According to optB88-vdW//rev-vdW-DF2, the bond-breaking step CH₃CH(CH₃)OH* → CH₃C(CH₃)OH* + hydrogen adatom on ruthenium (0001) with a preadsorbed CO density of 9.8 nm⁻² (surface cell area 1.02 nm²) (remark: the same calculation in rev-vdW-DF2 missed its lab check on clean surfaces' barriers; the barrier may be too high, as the path starts above the reactants' lowest state; the barrier may be too low, as DFT didn't follow the whole path) has an intrinsic activation energy of the surface step, from the adsorbed reactant of 1.19 eV.
At the rev-vdW-DF2//r²SCAN+rVV10 level, the ligand transfer F* + SiCl3(CH3) → Cl* + SiFCl2(CH3), which hands Cl to a top Sn atom (originally bonded to 6 F) on (001) facet of SnF₄ (1.65 nm² surface cell) (remark: r2SCAN+rVV10 missed its lab check on barriers) shows an energy barrier from the adsorbed state of 0.80 eV, an E_TS − E_separated reactants of 0.52 eV, a reverse activation energy from the adsorbed products of 1.66 eV and an effective barrier including desorption, defined as the largest rise from any state to a later state of 0.80 eV.
According to DD-RSH-CAM, Ce on Ga's site in GaAl7N8 (Cm) (an ordered alloy) has a d_NN(Ce–N) at q = +1 of 2.14 angstrom, an off-center displacement of Ce (charge state +1) of 0.05 angstrom, a d_NN(Ce–N) at q = 0 of 2.23 angstrom and an off-center displacement of Ce (charge state 0) of 0.02 angstrom.
According to LAK on r²SCAN geometries, an O atom (bonded to 1 In and 3 Zn; 2.97 Å from the defect) at interstitial H (charge -1; as a hydroxyl; nearest metals Zn at 2.5 Å, Zn at 2.7 Å, Zn at 2.8 Å, Zn at 2.8 Å and Ga at 3.0 Å) in amorphous phase of In-Ga-Zn-O with 1:1:4 cation stoichiometry (remark: such values missed their lab check; a learned potential made the glass; metals trap two of the electrons, and in HSE06 such forms are almost never as stable as charge +1) has a C_Q(¹⁷O) of 3.09 MHz.
According to ωB97M-V//ωB97X-D3(BJ), the gas-phase WO₂Cl₂ + Ga(CH₃)₃ ligand-exchange product complex before dissociation into WO₂(CH₃)Cl and Ga(CH₃)₂Cl (calculated as a singlet) (remark: not checked against measurements) has a relative enthalpy at 298 K (vs. separated reactants) of -120.1 kJ/mol.
According to r²SCAN ΔSCF on r²SCAN+rVV10 geometries, a surface O atom (bonded to H and Si, and to Zr of the adsorbate; donating an H bond to O; 0.1 Å above the adsorbate-free surface's top heavy atom) beside intact adsorbed Zr(NMe2)4 on 4H-SiC(0001) with each outermost Si capped by one OH (adsorbate coverage of 1.02 per nm²) (remark: its lab check passed, but had no case like this; an idealized termination; at best metastable, as a reacted form is lower) has an O 1s core-level binding energy (CLBE, from the surface's pre-adsorption vacuum level, aligned to one measured peak) of 536.86 eV.
At the r²SCAN+rVV10 on rescaled rev-vdW-DF2 geometries level, outward Cl diffusion at Al₃Sc(111) (Al/Sc termination) (1.1 Cl·nm⁻², most stable 2.15–4.3 Å subsurface site → most stable surface site) (remark: not checked against measurements; a host atom moved far off its site; the saddle leads to a state with a displaced host atom; not the effective barrier, as the route passes a lower minimum that would trap the atom) shows an energy of the saddle point relative to the starting site, without zero-point energy of 0.14 eV.
According to HSE06 ΔSCF on r²SCAN geometries, an O atom (neighbours Zn at 1.89 Å (which has 3 O), In at 2.05 Å (5 O), In at 2.13 Å (5 O); H at 2.23 Å; 1.83 Å from the defect) at an O vacancy with one H 3.5 Å away (charge -1; as H on metal; the missing O was bonded to 1 In, 1 Ga and 1 Zn; the metals nearest to the vacant site are Zn at 1.7 Å, In at 1.9 Å, In at 2.4 Å, Zn at 3.3 Å and In at 3.4 Å) in amorphous phase of In-Ga-Zn-O with 2:1:2 cation stoichiometry (remark: not checked against measurements; a learned potential made the glass; it may ionize in a larger cell; metals trap two of the electrons, and in HSE06 such forms are almost never as stable as charge +1; without the cell's charged background, about 0.2 eV higher per unit of positive charge) has an O 1s core-level binding energy shift relative to the O average in the defect-free film of -0.68 eV.